According to r2SCAN, tungsten substituting for silicon at the (211) twin boundary in C11b MoSi2 (most stable site, one solute atom per 0.85 nm²) has a smallest W-Si spacing around the W solute of 2.62 Å, a smallest W-Mo spacing around the W solute of 2.65 Å, a Bader charge of the W solute of 0.39 e, a Hirshfeld magnetic moment on the W solute atom of 0.00 μB and a tungsten solute atomic volume from Voronoi analysis of 15.3 Å³.